Calculated properties

compound & symmetry & system & functional & remark & result \\
\hline
gas-phase dissociative ionization e⁻ + Hf(MeCp)Me → Hf(MeCp) + CH3⁺ + 2 e⁻ & - & - & CCSD(T)//ωB97X-D3(BJ) & not checked against measurements; spin-contaminated & thermodynamic threshold energy at 0 K 12.74 eV \\
alpha-Al2O3 & R-3c & C on Al's site next to Ge on Al's site, charge 0 & DFT (r2SCAN) & such values missed their lab check, which had only other elements & Al 2p initial-state CLS (binding-energy scale, perfect-crystal reference) of one atom at a distance of 2.6 Å from the defect centre 0.13 eV; Al 2p initial-state CLS (binding-energy scale, perfect-crystal reference) of one atom at a distance of 3.9 Å from the defect centre -0.01 eV \\
sodium and gallium co-doped ZnO, hexagonal BN-like polymorph with planarity enforced, 4.17% and 4.17% of cation sites respectively & - & stress-free, one quasi-random Zn44Na2Ga2O48 cell & DFT (LDA) & not checked against measurements & ΔE vs. wurtzite (B4) 108.9 meV per formula unit \\
substrate-free Hf$_{0.5}$Zr$_{0.5}$O$_{2}$ film with a thickness of 8 cation layers, cut parallel to the (101) plane of the polar Pca21 crystal & - & polar axis c, Hf and Zr in alternate planes, 1×2 cell, with 1 × (O²⁻ added on the positive face and O²⁻ taken off on the negative face) per 74 Å² cell & one-shot HSE06 on r2SCAN+rVV10 orbitals and geometries & this method missed its lab check; the k-mesh can miss a band edge & ionisation energy from the bulk band edge (polarisation's positive face) 7.83 eV; ionization energy from the bulk VBM at the negative polar surface 7.14 eV \\
interphase-boundary diffusion of Si along coincidence-matched Rh(111)/Ta-terminated WC-prototype TaN(0001) & - & matched at 16:13 surface cells, rotated by 13.9°, TaN strained by 1.5% and 1.5% & DFT-PBEsol & the same calculation in r2SCAN missed its lab check; an idealized interface & substitutional Si energy relative to the most stable Si site there 0.00 eV \\
cassiterite (SnO$_{2}$) & - & nitrogen-nitrogen pair (N$_{O}$–N$_{O}$), charge -1, spin 1/2, about Cs symmetry, nucleus: Sn with 1 N at 2.01 Å and 5 O at 2.09 to 2.10 Å, 3.57 Å from the atom with the most spin & hybrid DFT (HSE06) & the isotropic part lacks core polarization & smallest-magnitude principal value of the ¹¹⁹Sn hyperfine tensor 21.7 MHz; principal ¹¹⁹Sn hyperfine coupling constant of intermediate magnitude 22.7 MHz; A(¹¹⁹Sn) principal value (largest in magnitude) 24.1 MHz \\
hydroxylated β-Ga2O3(010), with 5.8 terminal OH and 5.8 bridging OH per nm² & - & surface O atom (bonded to H and Ga, and to Zn of the adsorbate; 0.2 Å below the adsorbate-free surface's top heavy atom; one of 2 alike) beside the adsorbed product of the step O-H* + O-ZnEt* → (O)2Zn* + C2H6 (earlier: ZnEt2 binds at O-H and loses Et as C2H6), coverage 0.73 per nm² & r2SCAN on r2SCAN+rVV10 geometries & the product may have lower forms & ground-state Bader charge of O -1.26 e; QTAIM charge of O in the presence of the core hole, including the hole's charge -0.80 e \\
Si DB backed by three O atoms near the Si$_{0.75}$Ge$_{0.25}$(110)/SiO$_{2}$ interface, Si$_{0.75}$Ge$_{0.25}$ strained to Si & - & 4.3 Å into the amorphous SiO2 from interface 2, total charge 0, reaction: Si-H + NH3 → Si-NH2 + H2 & r2SCAN+rVV10 & one path at one site in one model; an end point may not be fully relaxed; may include a change elsewhere in the stack; the path dips below its end; not checked against measurements & energy of the final configuration relative to an isolated uncharged passivated centre and one NH$_{3}$ molecule in vacuum -0.28 eV \\
perovskite-type SrZrO$_{3}$ with 2 Sc on the Zr sublattice and 1 vacancy on the O sublattice per 8 formula units & - & lowest arrangement found, stress-free, space group Pm, pseudocubic axes a ≤ b ≤ c, single domain at 0 K and fixed strain & DFT-PBEsol & the same calculation in r2SCAN+rVV10 missed its lab check; the cell is polar, so this may be a frozen ferroelectric's response & mean static relative permittivity 31.5; static k-value in the a direction 35.1; static dielectric constant along b 30.0; static dielectric tensor component ε$_{cc}$ 29.5 \\
4H-SiC & - & titanium-phosphorus pair (Ti$_{Si}$–P$_{Si}$), 4H polytype, charge +1, C1 symmetry & HSE06 at r2SCAN's lattice & - & mean separation of the defect's phosphorus atom from 4 neighbouring carbon atoms 1.810 angstrom \\
reaction IrCp(CO)2* + H* → Ir(CO)2* + CpH* on Ir(100) & - & - & harmonic transition-state theory on optB88-vdW//rev-vdW-DF2 & the same calculation in rev-vdW-DF2 missed its lab check on barriers; an adsorbate's ring lies on the surface, and has nearly left its metal; the path may rise further; only an estimate, as no saddle converged & log₁₀(k$_{1}$/s⁻¹), forward step, per site with θ = 1 for each adsorbed reactant, T = 200 °C 0.2; log₁₀(k$_{1}$/s⁻¹), forward step, per site with θ = 1 for each adsorbed reactant, T = 300 °C 2.4; log₁₀(k$_{1}$/s⁻¹), forward step, per site with θ = 1 for each adsorbed reactant, T = 400 °C 4.0 \\
bare monoclinic HfO2(-111) & - & surface O atom (bonded to 3 Hf, and to Ta of the adsorbate; 0.3 Å below the adsorbate-free surface's top heavy atom) beside the adsorbed product of the step Ta(NMe2)5 → Ta(NMe2)4* + NMe2*, coverage 0.76 per nm² & PBEsol ΔSCF on r2SCAN+rVV10 geometries & its lab check passed, but had no case like this; the product may have lower forms & BE(O 1s) relative to E$_{vac}$ of the surface prior to adsorption (single-line experimental calibration) 535.81 eV; ΔBE(O 1s) vs. the substrate peak 0.15 eV \\
anatase TiO$_{2}$ & - & copper substituting for titanium, net spin 2 μB at charge -1 and 1 μB at charge -2 & DD-r2SCAN & the carrier changes its orbital on the way; such barriers missed their lab check, and real ones can be far lower & electron capture barrier from Marcus theory (initial charge state -1) 0.24 eV \\
(V_O + H) near the interface of β-Ga$_{2}$O$_{3}$(-201) with overlying amorphous SiO$_{2}$ & - & 1.0 Å into the β-Ga2O3 from interface 1 & TASK & one site in one model; a metastable level in HSE06; the passivant doesn't stay bonded at the defect; its depth differs with its charge; the same calculation in HSE06 missed its lab check & ε(+1/0) above the β-Ga$_{2}$O$_{3}$ valence band maximum 4.14 eV \\
gaseous (SiMe2OMe)2O & - & name: 1,3-dimethoxytetramethyldisiloxane & G0W0@ωB97X-D3(BJ)//ωB97X-D3(BJ) & - & ionization energy of occupied level 1, counted from the highest, degenerate levels grouped 10.3 eV; ionization energy of occupied level 2, counted from the highest, degenerate levels grouped 10.4 eV; ionization energy of occupied level 3, counted from the highest, degenerate levels grouped 10.8 eV; ionization energy of occupied level 4, counted from the highest, degenerate levels grouped 11.1 eV; ionization energy of occupied level 5, counted from the highest, degenerate levels grouped 11.5 eV; ionization energy of occupied level 6, counted from the highest, degenerate levels grouped 11.7 eV \\
clean Al(111) & - & band of the skeletal bend at C bonded to Mo and O (mixed with the skeletal bend at Mo bonded to three Al and five C; the 2nd highest in wavenumber of 4 such; 4 modes per cell) at the reacting site after the step Mo(CO)6 → Mo(CO)5* + CO*, 1.1 nm² cell & DFT-PBEsol & not checked against measurements; the product may have lower forms & out-of-plane IR intensity per cell 1.4 km/mol \\